compound & symmetry & case & theory & remark & result \\
\hline
gas-phase ion-pair formation e⁻ + LaCl2(NHMe) → LaCl(NHMe)⁺ + Cl⁻ + e⁻ & - & - & CCSD(T)//ωB97X-D3(BJ) & not checked against measurements & thermochemical threshold energy at 0 K 7.10 eV \\
SiH$_{2}$CH$_{3}$* dissociation to CH$_{3}$* + SiH$_{2}$* on Mo$_{3}$Si(110)-Si & - & - & RPBE//rev-vdW-DF2 & not checked against measurements & reaction energy (each species adsorbed separately) 0.28 eV \\
atomistic model 3 of SiO$_{2}$ on the basal planes of 4H-SiC & - & mean line of the regular Si atoms inside the 4H-SiC in a stack & PBEsol ΔSCF on HSE06 geometries & one small model of the interface & core-level Si 2p binding energy (from the valence band maximum of 4H-SiC, calibrated to one measured line) 99.80 eV \\
monoclinic Ga$_{2}$O$_{3}$ & - & Te at the O position (Te$_\text{O}$), on the O site with 4 Ga neighbours at a mean 2.01 Å, net spin 0 μB at charge +6 and 1 μB at charge +5, in a metastable form at charge +5 & HISS & it has rearranged away from the named sites; the same atoms are lower as another defect; one charge is never the lowest (negative U); an unsure charge correction; the host also self-traps holes; such values missed their lab check & vertical emission energy if radiative (hole capture at charge +5) 0.41 eV \\
reaction of Ti(CH$_{3}$)Cl$_{3}$ with Si$_{2}$H$_{6}$ to form Ti(SiH$_{3}$)(CH$_{3}$)Cl$_{2}$ and SiH$_{3}$Cl in the gas phase & - & - & PW6B95-D3(BJ)//ωB97X-D3(BJ) & not checked against measurements & activation enthalpy at 298 K (from separated reactants, singlet path) 154.1 kJ/mol \\
Co_4 on monolayer h-BN & - & unreacted with the surface & HSE06+D3(BJ)//r2SCAN+rVV10 & the same calculation in r2SCAN+rVV10 missed its lab check & energy of the heaped or upright form less the flat-lying form -0.19 eV \\
amorphous ternary oxide containing gallium and zinc in a mole ratio of 2 to 1 & - & Ga atom (bonded to 4 O; 3.86 Å from the defect) at an O vacancy holding two H (charge 0; as two H on metals; the missing O was bonded to 3 Ga; nearest metals Ga at 1.9 Å, Ga at 2.0 Å, Ga at 2.4 Å, Ga at 3.3 Å and Ga at 3.4 Å) & LAK on r2SCAN geometries & such values missed their lab check; a learned potential made the glass & quadrupole coupling C_Q of ⁷¹Ga -27.7 MHz \\
beta-Si$_{3}$N$_{4}$ & - & O-Mg pair (O$_\text{N}$–Mg$_\text{Si}$), charge -1, Cs symmetry, atom: the defect's O, with 2 Si and 1 Mg as neighbours & HSE06 at r2SCAN's lattice & - & single-atom (Einstein) wavenumber (stiffest axis, with all other atoms held) 789 cm-1 \\
B in place of one W atom in the top plane of the W(110) surface & - & - & RPBE on rescaled rev-vdW-DF2 geometries & the same calculation in rev-vdW-DF2 missed its lab check on pure metals & substitution energy (B taken from gaseous BH3 minus 3/2 H2, W returned to solid W) 0.15 eV; segregation energy (from the like site 4.4 Å deep, negative if this site is favored) -1.56 eV \\
m-ZrO$_{2}$ & - & interstitial Mg (Mg$_\text{i}$) & DFT-r2SCAN & the spin is unsure; a lower state may be missing & unpaired electrons (charge +2) 0.0; unpaired electrons (charge +1) 1 \\
gaseous Mo(CO)5(N2) & - & name: pentacarbonyl(dinitrogen)molybdenum & ωB97M-V//ωB97X-D3(BJ) & - & change in the cation's energy on relaxing from the neutral's geometry -0.31 eV; change in the anion's energy on relaxing from the neutral's geometry (the anion is in loosely held pieces) -0.73 eV \\
monoclinic As2Se3 & P21/c & interstitial F & DD-RSH-CAM & a lower state may be missing; a charge may not be stable; the guest may have taken a host atom's site; this method missed its lab check & transition level above valence band (+3/+1) 0.09 eV; transition level below conduction band (+3/+1) 2.10 eV \\
one excess Au atom in hydrogenated a-Si with 10% H & - & charge +1, mean over cells' lowest sites & DFT-r2SCAN & this method missed its lab check; a learned potential made the glass & distance from Au to its nearest atom 2.30 Å \\
amorphous In-Ga-Zn oxide (In:Ga:Zn = 2:1:1) & - & Ga atom (bonded to 5 O; 2.68 Å from the defect) at an O vacancy (charge +2; the missing O was bonded to 3 In; nearest metals In at 2.2 Å, In at 2.5 Å, Ga at 2.7 Å, Zn at 2.7 Å and Zn at 2.8 Å) & LAK on r2SCAN geometries & such values missed their lab check; a learned potential made the glass; includes a lasting rearrangement of the glass & quadrupole coupling C_Q of ⁷¹Ga 10.1 MHz \\
Ga1 Pt2 & Pmma, #51 & r2SCAN structure, axes b < c < a & r2SCAN+SOC & - & product ρλ of resistivity and mean free path (constant mean free path, along a) 70.0 ×10⁻¹⁶ Ω m²; product ρλ of resistivity and mean free path (constant mean free path, along b) 47.7 ×10⁻¹⁶ Ω m²; product ρλ of resistivity and mean free path (constant mean free path, along c) 86.1 ×10⁻¹⁶ Ω m²; product ρλ of resistivity and mean free path (constant mean free path, from the conductivity's mean over directions) 64.0 ×10⁻¹⁶ Ω m² \\
melt-quenched amorphous InGaZnO$_{4}$ (quench rate 3 K/ps) & - & O atom (bonded to 3 In and 1 Zn; 2.91 Å from the defect) at interstitial H (charge -1; as H on metal; nearest metals In at 1.9 Å, Zn at 1.9 Å, Zn at 2.5 Å, In at 3.2 Å and In at 3.3 Å) & LAK on r2SCAN geometries & such values missed their lab check; a learned potential made the glass; usually not the lowest form at this charge; includes a lasting rearrangement of the glass; the sign means little, as η is near 1 & quadrupole coupling C_Q of ¹⁷O 2.15 MHz \\
a-HfO$_{2}$ with a surface OH coverage of 6.7 per nm² & - & tricarbonyl(trimethylenemethane)ruthenium adsorbed on a full inhibitor layer of ethanol (bound by EtOH + OH* → C2H5O* + H2O; 5.9 per nm²), less one molecule per cell,, 1.19 nm² cell & transition-state theory on optB88-vdW//r2SCAN+rVV10 & not checked against measurements; one patch of a glass that a learned potential made; with estimated vibrations & Arrhenius activation energy of molecular desorption (250 °C) 0.70 eV; log10 of the rate constant of molecular desorption in s⁻¹ (150 °C) 9.2; log10 of the rate constant of molecular desorption in s⁻¹ (250 °C) 10.8; log10 of the rate constant of molecular desorption in s⁻¹ (350 °C) 11.9 \\
Si$_{30}$C$_{10}$O$_{55}$H$_{30}$ model of organosilicate glass (SiCOH) with a methyl-to-silicon ratio of 1:3 & - & one Xe atom, at one cell's bottleneck, centred 1.46 Å from the nearest atom of the undisturbed glass, closest contact Xe to H 2.86 Å & r2SCAN+rVV10 & the glass is a bond-switching model & length of the hop over the barrier 4.8 Å; largest net move of an atom of the glass in the hop over the barrier 1.7 Å; barrier of that single hop from its shallower side (at coarser settings) 0.10 eV; barrier of that single hop from its deeper side (at coarser settings) 1.37 eV \\
Co(0001) with adsorbed TiCl$_{4}$ and no other surface species or termination layer & - & coverage 1.19 per nm², intact & vdW-DF2 & - & shortest bond from adsorbate Ti to surface Co 2.18 Å \\
clean Ru(0001) & - & tricarbonyl(1,3-cyclohexadiene)ruthenium adsorbed on a full inhibitor layer of butanal (bound by butanal → C4H7O* + ½ H2; 3.8 per nm²), less one molecule per cell,, 1.57 nm² cell, gas at 10 Pa & transition-state theory on optB88-vdW//r2SCAN+rVV10 & not checked against measurements; it binds more strongly between the inhibitors; the inhibitors move aside, over an unknown barrier; with estimated vibrations & log10 of the equilibrium fractional coverage by the intact molecule, ignoring reactions (250 °C) -8.0 \\
Si & - & interstitial C (C$_\text{i}$), charge -1, spin 1/2, about Cs symmetry, nucleus: C with 3 Si at 1.76 to 1.81 Å, part of the defect, 1.76 Å from the atom with the most spin & r2SCAN on HSE06 geometries & rough, as it's sensitive to the k-mesh; in a test radical the isotropic part was over 25% off the all-electron value & isotropic ¹³C hyperfine coupling a 10.8 MHz; axial ¹³C hyperfine coupling b (A∥ = a + 2b) 1.78 MHz \\
a-InGaZnO (In:Ga:Zn = 10:1:1) & - & O atom (neighbours In at 2.09 Å (which has 5 O), In at 2.13 Å (4 O), Zn at 2.17 Å (4 O), In at 2.39 Å (5 O); 1.39 Å from the defect) at an O vacancy (charge +2; the missing O was bonded to 4 In; nearest metals In at 2.1 Å, In at 2.4 Å, In at 2.6 Å, In at 2.6 Å and Zn at 3.4 Å), 1 eV broadening, energy scale calibrated to ZnO's measured peak & r2SCAN with a full core hole & such values missed their lab check; a learned potential made the glass & onset of the O K-edge absorption (where the cross-section reaches 0.25 Mb) 531.64 eV; centroid of the O K-edge absorption (over 528 to 548 eV) 537.94 eV; peak energy of the O K-edge absorption (1st of 3 peaks) 533.0 eV; peak energy of the O K-edge absorption (2nd of 3 peaks) 537.6 eV; peak energy of the O K-edge absorption (3rd of 3 peaks) 542.6 eV \\
rock-salt GaN with 18.8% Ti substitution and 6.25% compensating cation vacancies (both per cation site) & - & stress-free, one quasi-random Ga36Ti9N48 cell & DFT-r2SCAN & not checked against measurements & lattice constant a 4.230 Å \\
Mo(110), with half a layer of O in threefold hollows (2×1) & - & O atom (in C5MoO5; bonded to C, and to Mo of the surface; O-C 1.18 Å, O-surface Mo 2.46 Å) of reacted Mo(CO)6 (split into C5MoO5 (on Mo and O) and CO (on Mo)), coverage 0.89 per nm² & PBEsol ΔSCF on r2SCAN+rVV10 geometries & not checked against measurements; other products may be lower & core-level O 1s binding-energy shift (relative to O bonded to C in gaseous hexacarbonylmolybdenum, after adding the adsorbate-free surface's work function) -2.64 eV \\
α-quartz SiO$_{2}$ & - & Os at the Si position (Os$_\text{Si}$), net spin 2 μB at charge -2 and 3 μB at charge -3 & HISS & a lower electronic state was found; an unsure charge correction; such values missed their lab check & relaxation energy (charge -2, from the geometry of charge -3) 1.56 eV; Huang Rhys factor (charge -2, from the geometry of charge -3) 49; effective phonon energy (charge -2, along the -2/-3 configuration coordinate) 27 meV; relaxation energy (charge -3, from the geometry of charge -2) 1.61 eV; Huang Rhys factor (charge -3, from the geometry of charge -2) 55; effective phonon energy (charge -3, along the -2/-3 configuration coordinate) 25 meV \\
splitting of chemisorbed Al(CH$_{3}$)F$_{2}$ into adsorbed Al(CH$_{3}$)F and a fluorine adatom on Al-terminated Al$_{3}$Ti(110) & - & - & rev-vdW-DF2 & this method puts whole depositions too far uphill & reaction energy (each species adsorbed separately) 0.47 eV \\
HfCp(NMe2)3 adsorbed on amorphous Si2N2O with 1.7 NH2, 3.4 OH and 3.4 NH per nm² & - & coverage 0.85 per nm², intact & HSE06-D3//r2SCAN+rVV10 & not checked against measurements; one small patch, and a learned potential made the glass; the surface is metastable, as it has a lower form & adsorption energy (negative if bound) -1.07 eV \\
amorphous ternary oxide containing indium and zinc in a mole ratio of 1 to 2 & - & In atom (bonded to 6 O at 2.12 to 2.33 Å), defect-free, quenched sample 2 & LAK on r2SCAN geometries & such values missed their lab check, which had only other elements; a learned potential made the glass & quadrupole coupling C_Q of ¹¹⁵In -158 MHz \\
CO/NbSi$_{2}$(10$\bar{1}$2) adlayer system with Si termination & - & 1.53 nm² cell & RPBE//rev-vdW-DF2 & not checked against measurements & mean adsorption energy per adsorbate (negative if bound) (9.8 per nm²) -0.41 eV; mean adsorption energy per adsorbate (negative if bound) (11.7 per nm²) -0.29 eV \\
Sb_3 on clean GaN(10$\bar{1}$0) & - & unreacted with the surface & r2SCAN+rVV10 & this method missed its lab check & energy of the heaped or upright form less the flat-lying form 1.25 eV \\
initially bare bixbyite Y2O3(111), after adsorbing 0.5 HF per nm² & - & 1.94 nm² cell & rev-vdW-DF2//r2SCAN+rVV10 & - & shift of the vacuum level from the unmodified surface (against the potential deep in the slab) -0.15 eV \\
gas-phase bond fission of GaClBr$_{2}$ yielding GaBr$_{2}$ + Cl & - & - & ωB97M-V//ωB97X-D3(BJ) & not checked against measurements & bond dissociation energy at 0 K 4.03 eV \\